Computed values

Compound  Space group  System  Method  Remark  Result
amorphous Ga-Zn mixed oxide with a molar Ga-to-Zn ratio of 1:5  -  O atom (neighbours Zn at 1.84 Å (which has 4 O), Zn at 1.88 Å (4 O), Zn at 1.89 Å (4 O); 3.08 Å from the defect) at an O vacancy holding two H (charge 0; as two H on metals; the missing O was bonded to 4 Zn; nearest metals Zn at 2.0 Å, Zn at 2.1 Å, Zn at 2.4 Å, Zn at 2.8 Å and Zn at 2.9 Å)  r2SCAN meta-GGA  such values missed their lab check; a learned potential made the glass; includes a lasting rearrangement of the glass  C_Q (e²qQ/h) of ¹⁷O 4.97 MHz; quadrupolar asymmetry parameter ηQ 0.34
TiO2-terminated tetragonal SrTiO3(001), initially clean, with 5.0 HCl nm⁻² adsorbed  -  surface unit cell of 1.21 nm²  HSE06//r2SCAN+rVV10  a rebuilt layer, which a real surface needn't reach  surface-modification-induced change in vacuum level relative to the electrostatic potential at the slab center 1.38 eV
OH-terminated α-cristobalite SiO2(101) with 4.9 OH nm⁻² as single silanols  -  reaction O-GaMe2* + tBuOH → O-GaMe(OtBu)* + CH4 (co-reactant's ligand exchange; following O-H* + GaMe3 → O-GaMe2* + CH4; the grafted Ga is bonded to one O and one OH of the surface), 1.63 nm² surface cell  HSE06-D3(BJ)//r2SCAN+rVV10 with a ωB97M-V cluster correction  r2SCAN+rVV10 missed its lab check on barriers  reaction barrier with respect to the adsorbed initial state 1.37 eV; transition-state energy relative to the separated reactants 0.35 eV; reverse barrier from the adsorbed products 1.33 eV
AlN(0001) slab with three F adatoms per four first-layer Al atoms  -  surface F atom (bonded to Al, and to W of the adsorbate; level with the adsorbate-free surface's top heavy atom) beside intact adsorbed WF6, coverage = 1.00/nm2  PBEsol ΔSCF on r2SCAN+rVV10 geometries  its lab check passed, but had no case like this; the slab has an unscreened polarization field; the slab's own field lowers the top's lines by roughly 0.55 eV against the substrate's; a bond of the surface opens  F 1s BE (vs. E_vac of the adsorbate-free surface, one-point calibration to experiment) 693.31 eV
amorphous In-Ga mixed oxide with a molar In-to-Ga ratio of 1:2  -  hydroxyl's H at interstitial H (charge -1; with two electrons trapped on metals)  LAK on r2SCAN geometries  such values missed their lab check, which had only other elements; a learned potential made the glass; some sites may ionize in a larger cell; some sites aren't minima in HSE06; most sites include a lasting rearrangement of the glass; most sites are probably less stable than at charge +1  ²H nuclear quadrupole coupling constant C_Q for H on O coordinated to 2 In and 1 Ga (mean absolute value, 4 sites) 0.228 MHz; ²H nuclear quadrupole coupling constant C_Q for H on O coordinated to 1 In and 1 Ga (mean absolute value, 11 sites) 0.248 MHz; ²H nuclear quadrupole coupling constant C_Q for H on O coordinated to 1 In and 2 Ga (mean absolute value, 7 sites) 0.217 MHz
N-incorporated SiO2 on the polar surfaces of 4H-SiC  -  O atom (bonded to 3 Si at 1.76 to 1.79 Å; 4.5 Å from the defect's centre; 5.4 Å into the amorphous SiO2 from the interface at the Si face (0001) of 4H-SiC) at an O vacancy (charge +2; 2.3 Å into the amorphous SiO2 from the interface at the C face (000-1) of 4H-SiC) in a stack  HSE06 ΔSCF  atoms' shifts narrowly missed their lab check; one small model of the interface; not converged with the cell's size  O 1s core-electron binding energy shift (ΔCEBE), zeroed at the interior average of the amorphous SiO2 film without the defect 3.39 eV
reaction AlH(hfac)* → Al(hfac)* + H* on Ir(111)  -  hfac: hexafluoroacetylacetonate  harmonic transition-state theory on RPBE//rev-vdW-DF2  no saddle was found on the path  log10 of the reverse reaction rate per site in s⁻¹ at unit coverages and 300 °C 13.0
β-phase Si3N4 (0001) surface with areal densities of 6.0 NH2/nm² and 6.0 NH/nm²  -  band of the scissor of NH2 bonded to Si (2 modes per cell) at the reacting site after the step N-H* + Mo(NtBu)2(NMe2)2 → N-Mo(NtBu)2(NMe2)* + HNMe2, 1.5 nm² supercell  r2SCAN+rVV10  such values missed their lab check in r2SCAN+rVV10; the product may have lower forms  intensity-weighted band centre (harmonic) 1534 cm^-1; harmonic wavenumber with deuterium substituted for hydrogen 1149 cm^-1
β-Ga2O3 (C2/m) with 4.17% Te occupancy of the Ga sublattice (N_Te = 1.6×10²¹ cm⁻³)  -  charge-neutral periodic doping, site bonded to 6 oxygen atoms, cell fixed to the undoped r2SCAN lattice, dopant site symmetry m, no spin-orbit interaction  HSE06 on r2SCAN geometries  not checked against measurements; another form is close in energy, and other methods may prefer it  mean energy of the second-lowest minority-spin Te p level in the conduction band (above the valence band edge) 6.95 eV; bottom of the second-lowest minority-spin Te p level in the conduction band (above the valence band edge) 6.43 eV; top of the second-lowest minority-spin Te p level in the conduction band (above the valence band edge) 7.51 eV; filling of the second-lowest minority-spin Te p level in the conduction band 0.0 %; share on Te of the second-lowest minority-spin Te p level in the conduction band 37 %
gaseous As(NMe2)  -  name: (dimethylamido)arsenic  binary-encounter-Bethe (BEB) theory on G0W0 levels//ωB97X-D3(BJ)  this method missed its lab check; a ground state's spin is unsure  peak value of the total electron ionisation cross-section Q_ion 12.9 Å²
amorphous In-Zn mixed oxide with a molar In-to-Zn ratio of 2:1  -  In atom (bonded to 4 O; 3.09 Å from the defect) at interstitial H (charge -1; as a hydroxyl; nearest metals Zn at 2.4 Å, Zn at 2.5 Å, Zn at 2.5 Å, Zn at 2.6 Å and In at 3.0 Å)  HSE06 on r2SCAN geometries  such values missed their lab check, which had only other elements; a learned potential made the glass; it may ionize in a larger cell; metals trap two of the electrons, and in HSE06 such forms are almost never as stable as charge +1  ¹¹⁵In NMR quadrupolar coupling parameter C_Q -272 MHz
monoclinic HfO2  -  W–Ca defect pair (W_Hf–Ca_Hf), charge +1, spin 1/2, about C1 symmetry, nucleus: O with 3 Hf at 2.04 to 2.19 Å, 2.8 Å from the atom with the most spin  HSE06 hybrid DFT  this charge is never the stable one  ¹⁷O A_iso -7.61 MHz; ¹⁷O dipolar hyperfine coupling T (A∥ = a_iso + 2T) -6.80 MHz; spin density integrated over the atom's Voronoi cell 0.038 electrons; s contribution to the site's PAW-sphere spin magnetisation 0.001 electrons; atomic p spin population ρp (PAW sphere) 0.035 electrons
monoclinic CoGe  -  (101) single crystal, in-plane transport perpendicular to [010], fully diffuse surface scattering (p = 0)  r2SCAN + a Boltzmann size-effect model  not checked against measurements; its bulk resistivity comes from a calculation that missed its lab check  295 K resistivity of a square nanowire, 5 nm × 5 nm cross-section 138 μΩ cm; 295 K resistivity of a square nanowire, 10 nm × 10 nm cross-section 91.7 μΩ cm; 295 K resistivity of a square nanowire, 20 nm × 20 nm cross-section 68.6 μΩ cm
Ta4N5  I4/m  interstitial Mg (Mg_i)  r2SCAN meta-GGA  -  net Bader charge of magnesium 1.72 e; μ(Mg) 0 μ_B; trace of the relaxation volume tensor 4.8 Å³; shortest Mg-N interatomic distance 2.13 angstrom
hexagonal La2O3  P-3m1  Y on La's site next to Y on La's site, charge -1, spin 1/2, about C1 symmetry, nucleus: La with 7 O at 2.36 to 2.89 Å, 3.73 Å from the atom with the most spin  DD-PBE0 on HSE06 geometries  the defect's images may have set the spin's place; the isotropic part lacks core polarization  isotropic hyperfine constant a_iso of ¹³⁹La -15.4 MHz; anisotropic ¹³⁹La hyperfine coupling constant b (A∥ = a + 2b) 3.33 MHz
P-covered NiAl(100) surface with Al termination (atomic P adlayer)  -  1.0 nm² surface supercell  r2SCAN+rVV10//rev-vdW-DF2  not checked against measurements; lies above a mixture of thinner and denser layers in rev-vdW-DF2  E_f per adsorbate at 7.0 nm⁻² (average, referenced to PH3(g) and H2(g)) -1.21 eV; E_f per adsorbate at 8.0 nm⁻² (average, referenced to PH3(g) and H2(g)) -1.04 eV